First-principles data

- As (Cmce), Ge substituting for As, 1 in 24: PBE+D3 (remark: doubtful: it includes the strain energy of another functional's geometry) substitution energy 0.40 eV
- W2C (P-31m), neutral C vacancy (site 1 of 2), 27-atom cell, C-rich: PET-MAD-S 1.6 (machine-learned potential) formation energy 0.95 eV
- AlGaInN₄Y (Cm, No. 8): GGA-PBEsol density 5.404 g/cm³, mean distance to the nearest neighbour 1.975 Å, lattice constant a 12.47 Å, lattice constant b 3.396 Å, lattice constant c 5.800 Å, β of the conventional cell 116.9 °
- AsCs₂PZr (Immm, No. 71): GGA-PBE volume 41.4 Å³/atom
- TaWN2 (P-6m2), (11-20) surface, 4.3 Å film: GGA-PBEsol surface energy 2.83 J/m2
- CHf₂N₃Ti₂ (R3̄m, No. 166), neutral antisite titanium on the hafnium sublattice, 32-atom supercell, referenced to the pure elements: GGA-PBEsol formation energy 0.14 eV
- Bi₂GeSe₄ (R3m, No. 160), neutral vacant bismuth site (site 2 of 2), 28-atom host supercell: rev-vdW-DF2 computed widest gap near the Fermi level 0.344 eV, computed gap between filled and empty levels 0.000 eV
- Cl₃NiRb (P6₃/mmc, No. 194): GGA-PBEsol (remark: doubtful) hole mass (harmonic mean over directions) 1.444 m_e